When Cu₃Ba₃SiGe₂ (R32) is calculated with SevenNet-0 (machine-learned potential), the minimum optical phonon frequency ω_min at the Γ point (imaginary modes negative) is 61.17 cm^-1.
When Nb₃Ta₂ZrN₆ (Cm) is calculated with PET-MAD-S 1.6 (machine-learned potential), the minimum optical phonon frequency ω_min at the Γ point (imaginary modes negative) is 133.1 cm^-1.